Simulation summary

Compound & Symmetry & System & Functional & Conduction band minimum below the vacuum level [eV] \\
\hline
BeZnSi$_{2}$P$_{4}$ & I$\bar{4}$ & (001) slab, half a layer of P termination above ZnSi, from the bulk band edges & HSE06 & 4.27 \\